Calculated properties

1. Zr2Hf4C3O2 (No. 5): SCAN+rVV10 (remark: doubtful: it includes the strain energy of another functional's geometry) energy of mixing from Zr6C3O2 and Hf6C3O2 in the C2/m structure -0.016 meV/atom